Simulation summary

the polar Pca2₁ phase of ZrO2 with 6.25 cat.% Y and 6.25 cat.% Nb ((001) film at -2% biaxial strain, one quasi-random Zr28Y2Nb2O64 cell, lowest unconstrained path found for polarization reversal in 32 formula units) was studied in r2SCAN+rVV10 (remark: not checked against measurements; the path passes a structure below both polar states), where its switching barrier equals 27.7 meV per formula unit.
the polar Pca2₁ phase of ZrO2 with 3.12 cat.% Te (stress-free, one quasi-random Zr31TeO64 cell, single domain, axis 1 the long one and 3 along the polarization as counted from fluorite) was studied in DFT (LDA) (remark: not checked against measurements), where its piezoelectric constant e33 equals -1.59 C/m², its piezoelectric constant e31 equals -1.24 C/m², its piezoelectric constant e32 equals -1.60 C/m², its piezoelectric constant e15 equals -0.20 C/m² and its piezoelectric constant e24 equals 0.74 C/m².